[DFT (r2SCAN)] interstitial Ru in amorphous Ta50C25N25, relaxed from the largest voids, mean over sites (remark: a learned potential made the glass): Bader charge of Ru at the saddle point of the lowest-barrier hop = -0.34 e, atomic volume of Ru from Bader analysis, saddle point of the easiest hop = 16.5 Å3, magnetic moment of Ru at the saddle point of the lowest-barrier hop = 0.0 μB, shortest interatomic distance to Ru at the saddle point of the minimum-barrier jump = 2.10 Å
[r²SCAN on r²SCAN+rVV10 geometries] Ru(0001), with a quarter layer of O in hcp hollows (2×2), Ru atom (in C14H17Ru; bonded to 10 C) of the adsorbed product of the step Ru(EtCp)2 → C14H17Ru* + H* (Ru(EtCp)2 dissociates at a C-H bond of an ethyl's CH3), coverage 0.99 per nm² (remark: the product may have lower forms): ground-state Bader charge of Ru = 0.61 e, Bader charge on Ru in the core-hole state, including the charge of the hole = 0.35 e, number of electrons gained by the adsorbate on core-hole formation from Bader analysis, which overestimates the charge transfer = 0.62